First-principles data

Q: What does ωB97X-D3(BJ) give for gaseous MoCl2(NCMe)2⁻ (doublet, rearranged, anion of: bis(acetonitrile)dichloromolybdenum)?
A: The Hirshfeld charge on the Mo atom is 0.55 e, the Hirshfeld charge on each Cl atom is -0.35 e, the Hirshfeld spin population on the Mo atom is 0.81 and the Hirshfeld spin population on each Cl atom is 0.07.